Calculated properties

| crystal | symmetry | system | method | remark | result |
|---|---|---|---|---|---|
| bare CoSi2(111) slab whose topmost trilayer is Si–Co–Si | - | I atom (in I3Ti; bonded to Ti, and to Co of the surface) of reacted TiI4 (split into I3Ti (on Co and Si) and I (on Co and Si)), coverage 0.91 per nm² | r²SCAN on r²SCAN+rVV10 geometries | other products may be lower | ground-state q_Bader(I) -0.30 e; final-state partial charge on I from Bader analysis, including the charge of the core hole 0.03 e; change in adsorbate Bader electron population from the ground state to the core-hole state (overestimates electron transfer) 0.79 |
| hydroxylated anatase TiO2(001) surface (4.7 terminal OH/nm²) | - | I atom (in I3Ti; bonded to Ti; accepting an H bond from O; one of 3 alike) of the adsorbed product of the step O-H* + TiI4 → O-TiI3* + HI, coverage 0.78 per nm² | r²SCAN on r²SCAN+rVV10 geometries | the real surface's full reconstruction is left out; the product may have lower forms | ground-state q_Bader(I) -0.49 e; final-state partial charge on I from Bader analysis, including the charge of the core hole 0.10 e; change in adsorbate Bader electron population from the ground state to the core-hole state (overestimates electron transfer) 0.20; initial-state ΔBE(I 3d5/2) range across like atoms (max − min) 0.42 eV |
| bare TiN(100) | - | I atom (in I3Si; bonded to Si) of reacted SiI4 (split into I3Si (on Ti) and I (on Ti)), coverage 0.86 per nm² | r²SCAN on r²SCAN+rVV10 geometries | other products may be lower | ground-state q_Bader(I) -0.51 e |
| bare, unpassivated (0001) surface of the α polymorph of Al2O3 | - | I atom (bonded to Ti, and to Al of the surface; I-Ti 3.14 Å, I-surface Al 2.61 Å; one of 2 alike) of intact adsorbed TiI4, coverage 0.73 per nm² | r²SCAN on r²SCAN+rVV10 geometries | partly dissociated, with a bond stretched by over 18%; at best metastable, as a reacted form is lower | ground-state q_Bader(I) -0.65 e; final-state partial charge on I from Bader analysis, including the charge of the core hole 0.01 e; change in adsorbate Bader electron population from the ground state to the core-hole state (overestimates electron transfer) 0.22; initial-state ΔBE(I 3d5/2) range across like atoms (max − min) 0.17 eV |
| clean W(110) surface | - | I atom (bonded to 3 W of the surface) of reacted HI (split into I (on W) and H (on W)), coverage 0.88 per nm² | r²SCAN on r²SCAN+rVV10 geometries | other products may be lower | ground-state q_Bader(I) -0.39 e; final-state partial charge on I from Bader analysis, including the charge of the core hole -0.07 e; change in adsorbate Bader electron population from the ground state to the core-hole state (overestimates electron transfer) 0.68 |
| titanium trialuminide (TiAl3) | I4/mmm, #139 | I bound to the Ti vacancy, I next to 3 Ti and 9 Al, one Al atom moved from its own site to a site of Ti | DFT-r2SCAN | - | partial charge on iodine from Bader analysis -1.24 e; V_Bader(I) 27.6 Å³ |